Simulation summary

According to r²SCAN, Rb4(O2)3 in Fdd2 has an average net Bader charge per Rb atom of 0.86 e and an average net Bader charge per O atom of -0.57 e.
At the r2SCAN+U level, NaFeF3 in Cmcm shows an average net Bader charge per Na atom of 0.91 e, an average net Bader charge per Fe atom of 1.58 e and an average net Bader charge per F atom of -0.83 e.
At the r²SCAN level, Y2InAl in P4/mmm shows an average net Bader charge per Y atom of 1.37 e, an average net Bader charge per In atom of -1.33 e and an average net Bader charge per Al atom of -1.41 e.
According to r2SCAN+rVV10, Ra2SbI in R-3m has an average net Bader charge per Ra atom of 1.38 e, an average net Bader charge per Sb atom of -1.90 e and an average net Bader charge per I atom of -0.86 e.
At the r2SCAN+rVV10 level, NaLuPo2 in R-3m shows an average net Bader charge per Na atom of 0.85 e, an average net Bader charge per Lu atom of 1.76 e and an average net Bader charge per Po atom of -1.30 e.
At the r²SCAN level, Hf2Nb2Au in I4/mmm shows an average net Bader charge per Hf atom of 1.08 e, an average net Bader charge per Nb atom of -0.26 e and an average net Bader charge per Au atom of -1.65 e.
At the r2SCAN+U level, Na2Co(HPO3)2 in P212121 shows an average net Bader charge per Na atom of 0.90 e, an average net Bader charge per Co atom of 1.48 e, an average net Bader charge per H atom of -0.61 e, an average net Bader charge per P atom of 3.67 e and an average net Bader charge per O atom of -1.57 e.
At the r²SCAN level, LaCu2AsN in Cmcm shows an average net Bader charge per La atom of 1.79 e, an average net Bader charge per Cu atom of 0.30 e, an average net Bader charge per As atom of -0.79 e and an average net Bader charge per N atom of -1.58 e.